Computed values

Q: What does r²SCAN give for ullmannite-type IrSbS?
A: The bulk modulus is 151 GPa.